First-principles data

r2SCAN run on Cd₅ZnSeS₃Te₂ [#8], ε_biax = -1% in the (010) plane (remark: without LO-TO splitting) finished: maximum zone-center phonon frequency (no LO-TO splitting) = 295 cm-1
HSE06 run on MgAg₂Al₂ [#12], at 1.5 GPa finished: calculated band gap Eg = 0.00 eV
r2SCAN+SOC run on CsAgC₂ [#123] (remark: doubtful) finished: harmonic mean of the directional hole effective masses = 0.954 m_e
PBEsol run on InAl₃Sb₄ [#121] finished: cell volume per atom = 30.4 Å^3/atom
r2SCAN run on TlCuAgInCl₆ [#146] finished: static relative permittivity = 9.0
PBEsol+SOC run on Sn₂MoSiO₆ [#146] finished: net spin moment = 0.20 μB per atom
PBEsol run on PbCdSn₂S₄ [#12] finished: B0 = 58 GPa
PET-OMat-S (machine-learned potential) run on WPdCo [#63] finished: lowest ω_opt(Γ) (< 0 if imaginary) = 86.43 cm-1
r2SCAN run on Sr₂CuZn [#160], uniaxial strain ∥ [112̄0]: +3.6%, transverse dimensions constant finished: average nearest-neighbour interatomic distance = 2.875 Å, distance from zinc to the closest atom in its first coordination shell = 2.528 Å, d_max from Zn to its first coordination shell = 2.576 Å
HSE06 run on Ba₂Cu₂STeSe [#8], ε_biax = +2% in the (001) plane finished: calculated direct band gap = 1.841 eV, strain energy = 4.026 meV atom⁻¹, mean in-plane normal stress in the tension-positive convention = 1.176 GPa
PBEsol run on Ga₂AlB₃N₂P₄ [#8] finished: formation enthalpy = -0.34 eV/atom
r2SCAN run on BaHSCl [P63mc] finished: cell volume per atom = 26.4 Å^3/atom